When Ca8In2Sn [#12] is calculated with r2SCAN meta-GGA, the E_f is -0.46 eV/atom. We ran r2SCAN meta-GGA on TiCu4Zn [#47] and found that its imaginary part of the interband dielectric function at 0.5 eV is 73, its imaginary part of the interband dielectric function at 0.75 eV is 49, its imaginary part of the interband dielectric function at 1 eV is 40, its imaginary part of the interband dielectric function at 1.25 eV is 39, its imaginary part of the interband dielectric function at 1.5 eV is 29 and its imaginary part of the interband dielectric function at 2 eV is 17.